Calculated properties

When monoclinic Re₂Cs₅N₆ in C2/c is calculated with r²SCAN+rVV10, the nearest neighbours (Re–N) is 1.77 Å and the nearest neighbours (Cs–N) is 3.03 Å.
When monoclinic Ir₃Ni₂Co₃ in C2/m is calculated with r2SCAN, the field gradient's asymmetry (Ni) is 0.04.
We ran r²SCAN + spin-orbit coupling on monoclinic Ni₅Si in Cm and found that its magnetic anisotropy constant is 0.13 MJ/m³ and its magnetic anisotropy energy is 0.025 meV per magnetic atom.
We ran HSE06 + spin-orbit coupling on monoclinic NbSeBr₃ in P2/c and found that its undoped Seebeck coefficient (third, 900 K) is -55 μV/K.
When monoclinic NiAs₂O in C2/m is calculated with r2SCAN, the states at the Fermi level per eV per atom of its element (Ni 3d) is 0.33, the states at the Fermi level per eV per atom of its element (As 4s) is 0.030, the states at the Fermi level per eV per atom of its element (As 4p) is 0.17 and the states at the Fermi level per eV per atom of its element (O 2p) is 0.19.
When VFe6Rh in P4/mmm is calculated with r²SCAN + spin-orbit coupling, the magnetic anisotropy constant is 0.088 MJ/m³, the magnetic anisotropy energy is 0.0077 meV per magnetic atom, the magnetic anisotropy field is 0.13 T, the magnetic hardness parameter is 0.19 and the bound on the energy product is 163 kJ/m³.
We ran r2SCAN on the 197Au Mössbauer spectrum of tetragonal AuCuV in P4/nmm and found that its quadrupole splitting (Au) is -0.19 mm/s.
We ran r2SCAN on BiCrS2 in P2/c and found that its states at the Fermi level is 0.12 per eV per atom.
When Y vacancy in Y2ScN3 in P-3m1 is calculated with r²SCAN with HSE06 band edges, the unpaired electrons (charge +3) is 0.00, the unpaired electrons (charge +2) is 1 and the unpaired electrons (charge -3) is 0.00.
When triclinic CsPtS₂O₈ in P1̄ is calculated with r2SCAN, the mean on site force constant (Cs) is 31 N/m, the mean on site force constant (Pt) is 470 N/m, the mean on site force constant (S) is 1122 N/m and the mean on site force constant (O) is 359 N/m.
We ran r²SCAN + spin-orbit coupling on orthorhombic Ga₆Fe₆Zr in Immm and found that its orbital moments (spins along a, Zr) is -0.015 μB and its orbital moments (spins along c, Zr) is -0.019 μB.
When orthorhombic calcium diantimonide in Pnma is calculated with r²SCAN+rVV10, the energy above hull is 3 meV/atom.
We ran r²SCAN + spin-orbit coupling on orthorhombic AlFe₂ in Immm and found that its magnetic anisotropy constant is 0.55 MJ/m³, its magnetic anisotropy energy is 0.064 meV per magnetic atom, its magnetic anisotropy field is 0.89 T, its magnetic hardness parameter is 0.53 and its bound on the energy product is 477 kJ/m³.
When rhombohedral Ir₃RhLa₂ in R3̄m is calculated with r2SCAN, the field gradient Vzz (Ir) is -25.1 ×10²¹ V/m², the field gradient's asymmetry (Ir) is 0.13, the quadrupole coupling size (Ir) is 495 MHz and the highest NQR line (Ir) is 248 MHz.
When a neutral Si vacancy defect in wurtzstannite copper zinc silicon selenide (silicon chemical potential at its upper limit) is calculated with r2SCAN (remark: ends as Cu on Si's site beside a vacancy of Cu), the formation energy is 1.61 eV.
When LaCuOSe in P4/nmm (on the r2SCAN structure) is calculated with G₀W₀@HSE06, the calculated band gap is 3.14 eV. In the lab, LaCuOSe (P4/nmm) shows a band gap of 2.8 eV (direct).
When Cs2AgPdO4 in Amm2 is calculated with r²SCAN shifted to the HSE06 gap, the direct absorption at 589 nm is 1.2 per μm and the efficiency of an ideal solar cell 0.5 μm thick by direct absorption is 21.5 %.
When C2/m CuAl (001) on P6₃/mmc CuS (0001) is calculated with r²SCAN+rVV10, the work of separation is 1.57 J/m², the shortest distance across is 2.35 Å and the contact potential is -1.64 eV.
We ran r2SCAN on C on N's site next to O on N's site in β-Si3N4 in P63/m (remark: the host may rearrange around C_N–O_N(-2)) and found that its transition level above valence band (0/-2) is 3.90 eV.
We ran r2SCAN on tetragonal PtPd₆Rh in P4/mmm and found that its field gradient Vzz (Pt) is -1.04 ×10²¹ V/m² and its field gradient's asymmetry (Pt) is 0.00.
We ran r²SCAN + spin-orbit coupling on tetragonal Sn₂Pt₉Mo in P4/mmm and found that its orbital moments (spins along c, Mo) is 0.026 μB and its orbital moments (spins along a, Mo) is 0.056 μB.
We ran r2SCAN on Heusler SnNi₂Yb and found that its magnetic moment is 0.13 μB per atom.
When triclinic sodium persulphate in P1̄ (absolute temperature 300 K) is calculated with r2SCAN, the frequency below which heat is carried (50%) is 62 cm-1 and the frequency below which heat is carried (90%) is 250 cm-1.
When hole carriers in cubic HfPdBa₂O₆ in Fm3̄m is calculated with HSE06 + spin-orbit coupling, the Seebeck coefficient at 300 K (doping 1e+18 per cm³) is 748 μV/K, the Seebeck coefficient at 300 K (doping 1e+19 per cm³) is 550 μV/K, the Seebeck coefficient at 300 K (doping 1e+20 per cm³) is 353 μV/K and the Seebeck coefficient at 300 K (doping 1e+21 per cm³) is 174 μV/K.